Calculated properties

With r2SCAN, we obtain for the Zr2Ni2In(110) surface [P4/mbm] (outermost layer a half-occupied layer of In, subsurface Zr) an average surface stress (fxx + fyy)/2 (positive in tension) of 1.4 N/m.

Calculations on the SrMg4Au(100) surface [Pmma] (outermost layer a half-occupied layer of Mg, subsurface Mg and SrMgAu) with r2SCAN yield an average surface stress (fxx + fyy)/2 (positive in tension) of 0.2 N/m.

Calculations on the (10-10) surface of YRhSn [P-62m] (ending in Y over Rh) with r2SCAN yield an average surface stress (fxx + fyy)/2 (positive in tension) of 1.4 N/m.

With r2SCAN, we obtain for the Sc3RuRh2Ge3(010) surface [Amm2] (outermost layer Sc, subsurface Ge) an average surface stress (fxx + fyy)/2 (positive in tension) of 2.7 N/m.